Simulation summary

Calculations on K₄Ga₃BC₄ (space group No. 44) with r²SCAN (remark: doubtful: the cell and its end members may not have kept one structure) yield an energy of mixing from KBC and KGaC in the P63/mmc structure of 116.7 meV/atom.